First-principles data

Task: estimate the DFT-r2SCAN result for KSb(CO₃)₂ (space group C2/c, #15).
Answer: mean K Bader volume 20.7 Å3, mean Sb Bader volume 19.4 Å3, mean C Bader volume 3.3 Å3 and mean O Bader volume 16.3 Å3

Task: estimate the DFT-r2SCAN result for BaAg₂Ga₃ (space group Cmcm, #63).
Answer: mean Ba Bader volume 27.9 Å3, mean Ag Bader volume 21.0 Å3 and mean Ga Bader volume 20.5 Å3

Task: estimate the DFT-r2SCAN result for Y2Pt3AgSn4 (space group P-4m2).
Answer: mean Y Bader volume 17.6 Å3, mean Pt Bader volume 26.9 Å3, mean Ag Bader volume 20.1 Å3 and mean Sn Bader volume 20.9 Å3

Q: What does r2SCAN+U give for BiGaCrO₅ (space group C2/c, #15)?
A: The mean Bi Bader volume is 17.2 Å3, the mean Ga Bader volume is 8.6 Å3, the mean Cr Bader volume is 6.9 Å3 and the mean O Bader volume is 12.7 Å3.

Task: estimate the DFT-r2SCAN result for ordered Sc₂In₀.₅Ga₀.₅C (space group P6̄m2, #187).
Answer: mean Sc Bader volume 11.1 Å3, mean In Bader volume 33.6 Å3, mean Ga Bader volume 29.8 Å3 and mean C Bader volume 17.8 Å3

Q: What does r2SCAN+rVV10 give for Cs3ScU2Se6 (space group C2/m)?
A: The mean Cs Bader volume is 37.0 Å3, the mean Sc Bader volume is 11.5 Å3, the mean U Bader volume is 22.9 Å3 and the mean Se Bader volume is 36.5 Å3.

Task: estimate the r2SCAN+rVV10 result for C₁₀H₈N₂O₈Se₂V₂ (space group P1̄, #2).
Answer: mean N Bader volume 13.1 Å3, mean H Bader volume 5.9 Å3, mean V Bader volume 8.2 Å3, mean C Bader volume 10.3 Å3, mean O Bader volume 15.8 Å3 and mean Se Bader volume 15.7 Å3

Task: estimate the r2SCAN+rVV10 result for RbNa₂YCl₆ (space group R3, #146).
Answer: mean Rb Bader volume 28.2 Å3, mean Na Bader volume 9.3 Å3, mean Y Bader volume 14.2 Å3 and mean Cl Bader volume 35.9 Å3

Q: What does r2SCAN+rVV10 give for CsHgHfTe₃ (space group P1̄, #2)?
A: The mean Cs Bader volume is 39.3 Å3, the mean Hg Bader volume is 30.4 Å3, the mean Hf Bader volume is 15.2 Å3 and the mean Te Bader volume is 44.3 Å3.

Task: estimate the r2SCAN+rVV10 result for C₆H₁₂Cl₂MnN₄O₂ (space group P2₁/c, #14).
Answer: mean Mn Bader volume 10.5 Å3, mean C Bader volume 10.5 Å3, mean O Bader volume 18.4 Å3, mean N Bader volume 14.3 Å3, mean H Bader volume 4.3 Å3 and mean Cl Bader volume 31.8 Å3

Task: estimate the DFT-r2SCAN result for Sc₂SbSe (space group Pmmn, #59).
Answer: mean Sc Bader volume 12.0 Å3, mean Sb Bader volume 37.8 Å3 and mean Se Bader volume 31.7 Å3

Task: estimate the r2SCAN+rVV10 result for TlBaTeBr (space group R3̄m, #166).
Answer: mean Tl Bader volume 37.1 Å3, mean Ba Bader volume 28.4 Å3, mean Te Bader volume 51.1 Å3 and mean Br Bader volume 39.4 Å3